Simulation summary

DFT-LDA gives Ti2WMoSi4 (space group Pm) a theoretical electronic band gap of 0.00 eV.

PBE0 gives ordered AlP0.4As0.6 (space group Imm2, #44) a theoretical electronic band gap of 2.69 eV.

r²SCAN gives InAlN2 (space group P3m1) (on the lattice of GaAlN2) a theoretical electronic band gap of 1.99 eV. Measurements on Al0.5In0.5N (alloy, wurtzite, P63mc) find an optical gap of 2.56 eV (film, sputtered on sapphire, degenerate n-type 10^20-10^21 cm-3, Burstein-Moss shifted).

DFT-LDA predicts that PbMgSe2 (space group R-3m) has a theoretical electronic band gap of 0.59 eV.

r²SCAN predicts that marcasite FeTe2 (space group Pnnm, #58) has a theoretical electronic band gap of 0.40 eV. As measured, FeTe2 (Pnnm) has a band gap of 0.92 eV (thermal gap).

SCAN gives RuNiCu (space group I4mm, #107) a theoretical electronic band gap of 0.00 eV.

DFT-LDA gives TiTaWN3 (space group Pm, #6) (under 4.5 GPa pressure) a theoretical electronic band gap of 0.00 eV.

AM05 predicts that PdPtGe2 (space group Pmc21, #26) has a theoretical electronic band gap of 0.00 eV.